Simulation summary

Calculations on a two-dimensional crystal of Pd5BiSe2 (I4/mmm) (1 layer thick) with r2SCAN-L yield a D(E) averaged from about 0.2 eV below to about 0.2 eV above EF of 0.588 states/eV per atom.
Calculations on a Fe4Co3(0001) slab (R-3m) (17.0 Å thin film) with LDA (remark: doubtful) yield a D(E) averaged from about 0.2 eV below to about 0.2 eV above EF of 0.798 states/eV per atom and a DOS spin polarization near EF of -54.86 %.